Simulation summary

Q: What does transition-state theory on optB88-vdW//r²SCAN+rVV10 give for the reaction Mo(NtBu)2(NMe2)2 → Mo(NtBu)(NMe2)2* + NtBu* (Mo(NtBu)2(NMe2)2 = bis(tert-butylimido)bis(dimethylamido)molybdenum) on pristine Ru(0001) (A = 1.57 nm², P = 10 Pa) (remark: r2SCAN+rVV10 missed its lab check on sticking probabilities; other bonds change too; with estimated vibrations)?
A: The log10 of the net turnover frequency in s⁻¹ at 150 °C, neglecting competing reactions is 4.2, the log10 of the net turnover frequency in s⁻¹ at 250 °C, neglecting competing reactions is 4.1, the log10 of the net turnover frequency in s⁻¹ at 350 °C, neglecting competing reactions is 4.1 and the log10 of the net turnover frequency in s⁻¹ at 450 °C, neglecting competing reactions is 4.0.

Task: estimate the transition-state theory on optB88-vdW//r²SCAN+rVV10 result for the reaction Mo(cht)(CO)3 → Mo(cht)(CO)2* + CO (Mo(cht)(CO)3 = tricarbonyl(cycloheptatriene)molybdenum) at a full inhibitor layer of (dimethylamino)trimethylsilane (bound by SiMe3(NMe2) + H* → SiC3H9* + C2H7N; 2.8 per nm²) on amorphous SiO2 film surface with an areal OH density of 4.1/nm² (A = 1.45 nm², P = 10 Pa) (remark: not checked against measurements; a spectator ligand has slipped on or left its metal; from a constrained structure, not a true saddle; one patch of a glass that a learned potential made; the slab has a lower form; with estimated vibrations).
Answer: log10 of the net turnover frequency in s⁻¹ at 150 °C, neglecting competing reactions -27.9, log10 of the net turnover frequency in s⁻¹ at 250 °C, neglecting competing reactions -22.8 and log10 of the net turnover frequency in s⁻¹ at 350 °C, neglecting competing reactions -19.3

Q: What does transition-state theory on optB88-vdW//r²SCAN+rVV10 give for the reaction phenol → OPh* + H* (by O-H scission, opening one of the surface's Si-N bonds) on amorphous Si3N4 with 4.3 NH2 and 4.3 NH per nm² (1.16 nm² cell, gas at 10 Pa) (remark: r2SCAN+rVV10 missed its lab check on sticking probabilities; its edge-sharing tetrahedra may be unusually reactive; one patch of a glass that a learned potential made; the product can fall back, so it assumes a further step that takes 1 s; the slab has a lower form)?
A: The log10 of the net turnover frequency in s⁻¹ at 150 °C, neglecting competing reactions is -2.1, the log10 of the net turnover frequency in s⁻¹ at 250 °C, neglecting competing reactions is -1.8, the log10 of the net turnover frequency in s⁻¹ at 350 °C, neglecting competing reactions is -2.1 and the log10 of the net turnover frequency in s⁻¹ at 450 °C, neglecting competing reactions is -3.5.

Task: estimate the transition-state theory on optB88-vdW//r²SCAN+rVV10 result for the reaction O-H* + SiMe2(nBu)(NMe2) → O-SiMe2(nBu)* + HNMe2 (SiMe2(nBu)(NMe2) = butyl(dimethylamino)dimethylsilane) on amorphous HfO2 film surface with an areal OH density of 6.7/nm² (A = 1.19 nm², P = 10 Pa) (remark: r2SCAN+rVV10 missed its lab check on sticking probabilities; crowded by its periodic images; one patch of a glass that a learned potential made).
Answer: log10 of the net turnover frequency in s⁻¹ at 150 °C, neglecting competing reactions -0.8, log10 of the net turnover frequency in s⁻¹ at 250 °C, neglecting competing reactions -1.1, log10 of the net turnover frequency in s⁻¹ at 350 °C, neglecting competing reactions -1.7 and log10 of the net turnover frequency in s⁻¹ at 450 °C, neglecting competing reactions -2.0

Task: estimate the transition-state theory on r²SCAN+rVV10 result for the reaction Mo(CO)6 → Mo(CO)5* + CO* at a full inhibitor layer of pyridine (bound by pyridine → C5H4N* + ½ H2; 4.6 per nm²), less one molecule per cell, on pristine Mo(110) (A = 1.54 nm², P = 10 Pa) (remark: not checked against measurements; from a constrained structure, not a true saddle; the rate leaves out the wait in a deeper state, so may be far too fast; the top may be a constrained point on the way into the layer; with estimated vibrations).
Answer: log10 of the net turnover frequency in s⁻¹ at 150 °C, neglecting competing reactions 4.1, log10 of the net turnover frequency in s⁻¹ at 250 °C, neglecting competing reactions 3.5 and log10 of the net turnover frequency in s⁻¹ at 350 °C, neglecting competing reactions 2.8

Task: estimate the transition-state theory on r²SCAN+rVV10 result for the reaction Mo(CO)6 → Mo(CO)6* (between the inhibitors) at a full inhibitor layer of isopropanol (bound by iPrOH → C3H7O* + ½ H2; 4.0 per nm²), less one molecule per cell, on bare W(110) (1.48 nm² cell, gas at 10 Pa) (remark: not checked against measurements; from a constrained structure, not a true saddle; the inhibitors move aside, over an unknown barrier; the top may be a constrained point on the way into the layer; with estimated vibrations).
Answer: log10 of the net turnover frequency in s⁻¹ at 150 °C, neglecting competing reactions -5.5, log10 of the net turnover frequency in s⁻¹ at 250 °C, neglecting competing reactions -4.9 and log10 of the net turnover frequency in s⁻¹ at 350 °C, neglecting competing reactions -4.4

Task: estimate the transition-state theory on rev-vdW-DF2//r²SCAN+rVV10 result for the reaction Ru(EtCp)2 → Ru(EtCp)* + EtCp* (Ru(EtCp)2 = bis(ethylcyclopentadienyl)ruthenium) at a full inhibitor layer of hexanethiol (bound by HexSH → C6H13S* + ½ H2; 6.1 per nm²), less one molecule per cell, on pristine Cu(111) (A = 1.48 nm², P = 10 Pa) (remark: not checked against measurements; from a constrained structure, not a true saddle; the final products' energy is unknown; the inhibitors move aside, over an unknown barrier; with estimated vibrations).
Answer: log10 of the net turnover frequency in s⁻¹ at 150 °C, neglecting competing reactions -70.5, log10 of the net turnover frequency in s⁻¹ at 250 °C, neglecting competing reactions -57.1 and log10 of the net turnover frequency in s⁻¹ at 350 °C, neglecting competing reactions -48.0

Task: estimate the transition-state theory on r²SCAN+rVV10 result for the reaction O-H* + SiH2Cl2 → O-SiH2Cl* + HCl on amorphous Al2O3 with 7.2 OH per nm² (1.11 nm² cell, gas at 10 Pa) (remark: this method missed its lab check on sticking probabilities; includes a surface proton's move; one patch of a glass that a learned potential made; other bonds change too; the saddle covers only part of the step; the slab has a lower form).
Answer: log10 of the net turnover frequency in s⁻¹ at 150 °C, neglecting competing reactions 4.4, log10 of the net turnover frequency in s⁻¹ at 250 °C, neglecting competing reactions 4.4, log10 of the net turnover frequency in s⁻¹ at 350 °C, neglecting competing reactions 4.3 and log10 of the net turnover frequency in s⁻¹ at 450 °C, neglecting competing reactions 4.2